Computed values

We ran optB88-vdW on the point defect Mn_Mg in cubic Rh7Mg4As6 (Im-3m) (1-in-8 replacement) (remark: doubtful: it includes the strain energy of another functional's geometry) and found that its substitution energy is 1.45 eV.
We ran optB88-vdW on In substituting for Hg in HgAt2 (P42/nmc) (1 in 8) (remark: doubtful: it includes the strain energy of another functional's geometry) and found that its substitution energy is -0.29 eV.
We ran SOGGA11 on the point defect Pd_W in cubic W (Im-3m) (1-in-32 replacement) (remark: doubtful: it includes the strain energy of another functional's geometry) and found that its substitution energy is 1.17 eV.
We ran PET-OMAD-S (machine-learned potential) on W substituting for Ta in TaGe2 (P3212) (1 in 9) and found that its substitution energy is 1.05 eV.
When the point defect Ga_Al in G-phase Al12Mn (1-in-24 replacement) is calculated with GGA-PBEsol, the substitution energy is 0.01 eV.
We ran r²SCAN on the point defect Pd_Mg (4-fold site) in orthorhombic Mg2SiO4 (Cmc2_1) (1-in-12 replacement) and found that its substitution energy is 6.00 eV.
We ran optB88-vdW on the point defect Sn_Bi in cubic Pd6BBi2 (Fm-3m) (1-in-8 replacement) (remark: doubtful: it includes the strain energy of another functional's geometry) and found that its substitution energy is -0.76 eV.
We ran r2SCAN+D3(BJ) on O substituting for N in Sr3IrN3 (P63/m) (1 in 12) and found that its substitution energy is -2.84 eV.
When the point defect P_N (next to 1 Al and 3 Ga) in trigonal Al2Ga3InN6 (P31m) (1-in-18 replacement) is calculated with r2SCAN+D4 (remark: doubtful: it includes the strain energy of another functional's geometry), the substitution energy is 2.51 eV.
When the point defect Ti_Sn in Ruddlesden-Popper SnBa2O4 (I4/mmm) (1-in-5 replacement) is calculated with HSE, the substitution energy is -4.77 eV.
We ran MACE-MPA-0 (machine-learned potential) on As substituting for S (site 1 of 2) in Cu2CdSiS3Se (Cm) (1 in 12) and found that its substitution energy is 1.31 eV.
When the point defect Mn_Cu (site 1 of 2) in tetragonal Cu3AsS4 (1-in-12 replacement) is calculated with r²SCAN, the substitution energy is -0.78 eV.
When the point defect Ag_Cu (6-fold site) in hexagonal Cu5Sc (P6/mmm) (1-in-30 replacement) is calculated with r2SCAN+rVV10, the substitution energy is 0.55 eV.
When the point defect Pb_Ga in trigonal Ga2Rh2Ge (P-3m1) (1-in-12 replacement) is calculated with r²SCAN, the substitution energy is 1.00 eV.
We ran r²SCAN on the point defect Sc_Ti in tetragonal TiHf2SiO8 (I-4m2) (1-in-4 replacement) and found that its substitution energy is 2.97 eV.
When the point defect Ni_Co in rhombohedral PtCoF6 (R-3) (1-in-4 replacement) is calculated with WC (remark: doubtful: it includes the strain energy of another functional's geometry), the substitution energy is 0.12 eV.
When Se substituting for F in a sheet of UO2F2 (1 in 14) is calculated with r²SCAN, the substitution energy is 5.92 eV.
When the point defect Zn_Li in tetragonal CdLiPSe4 (I-4) (1-in-5 replacement) is calculated with r²SCAN, the substitution energy is 2.33 eV.
We ran SevenNet-l3i5 (machine-learned potential) on the point defect Te_As in trigonal ThLi2As2 (P-3m1) (1-in-18 replacement) and found that its substitution energy is -0.26 eV.
When the point defect W_Si in B2 RuSi (1-in-16 replacement) is calculated with r2SCAN+SOC, the substitution energy is 2.99 eV.
When the point defect Lu_Sc in cubic Fe4VSc (F-43m) (1-in-4 replacement) is calculated with MACE-MPA-0 (machine-learned potential), the substitution energy is 0.44 eV.
When the point defect K_La (next to 3 As, 2 Bi and 1 Te) in triclinic BiLa6As3Te2 (P-1) (1-in-18 replacement) is calculated with r2SCAN+SOC (remark: doubtful: it includes the strain energy of another functional's geometry), the substitution energy is 2.07 eV.
We ran r²SCAN on the point defect O_N (next to 1 Al and 3 Ga) in tetragonal ordered In0.125Ga0.625Al0.25N (P-4m2) (1-in-16 replacement) (remark: doubtful) and found that its substitution energy is -0.80 eV.
When the point defect Ti_Sc (6-fold site) in cubic IrSc2 (Fd-3m) (1-in-16 replacement) is calculated with TPSS (remark: doubtful: it includes the strain energy of another functional's geometry), the substitution energy is -0.24 eV.
When K substituting for Ag (8-fold site) in Ag2CuAsO4 (P1) (1 in 10) is calculated with AM05 (remark: doubtful: it includes the strain energy of another functional's geometry), the substitution energy is -3.10 eV.
When N substituting for O (3-fold site) in MgNi4O8 (R-3m) (1 in 16) is calculated with optPBE-vdW (remark: not the ground state; doubtful), the substitution energy is 3.16 eV.
When the point defect Br_Te (site 2 of 3) in monoclinic ordered Mg0.4Cd0.6Se0.4Te0.6 (Cm) (1-in-9 replacement) is calculated with GGA-PBEsol, the substitution energy is 0.32 eV.
We ran HSE on the point defect Hg_Al (site 4 of 4) in orthorhombic ordered Ga0.125Al0.875As (Amm2) (1-in-21 replacement) (remark: doubtful) and found that its substitution energy is 2.46 eV.
When the point defect Ga_Sn (site 2 of 2) in tetragonal Sn3Mg (I4/mmm) (1-in-24 replacement) is calculated with BEEF-vdW (remark: doubtful: it includes the strain energy of another functional's geometry), the substitution energy is -0.13 eV.
When the point defect Ru_Ge in cubic Fe13Ge3 (Pm-3m) (1-in-6 replacement) is calculated with GGA-PBEsol, the substitution energy is 1.24 eV.
When the point defect P_O in antifluorite Li2O (1-in-16 replacement) is calculated with r²SCAN, the substitution energy is 7.70 eV.
We ran HSE on the point defect Se_S (site 1 of 8) in monoclinic Zn2CdBeS4 (Cm) (1-in-16 replacement) (remark: doubtful: it includes the strain energy of another functional's geometry) and found that its substitution energy is 0.26 eV.